Computed values

Task: estimate the DFT (PBEsol) result for MnLi<sub>2</sub>Br<sub>4</sub> [Cmmm].
Answer: largest on-site spin moment 4.480 μ_B